Computed values

PET-OMat-S (machine-learned potential) run on Al₃GaInP₅ (space group R3m), (112̄0) face, film thickness 5.9 Å finished: surface energy γ = 0.80 J/m^2
DFT (PBEsol) run on ZrTaIr2 (space group P4/mmm) finished: density of states within about 0.2 eV of the Fermi energy = 0.801 states/eV per atom, avg. Fermi velocity vF = 4.168 10⁵ m/s, Voigt–Reuss–Hill shear modulus = 77.94 GPa, E_Hill = 210.6 GPa, elastic stiffness coefficient c11 = 317.2 GPa, elastic stiffness coefficient c12 = 165.4 GPa